According to transition-state theory on optB88-vdW//r2SCAN+rVV10, bis(ethylcyclopentadienyl)ruthenium adsorbed on a full inhibitor layer of (3-aminopropyl)triethoxysilane (bound by APTES + H* → SiC7H18NO2* + C2H6O; 1.4 per nm²) on amorphous SiO2 film surface with an areal OH density of 4.1/nm² (supercell area 1.45 nm², p_gas = 10 Pa) (remark: not checked against measurements; one patch of a glass that a learned potential made; the slab has a lower form; with estimated vibrations) has a base-10 logarithm of the equilibrium fractional coverage of the intact adsorbate at 250 °C, without reactions of -4.4.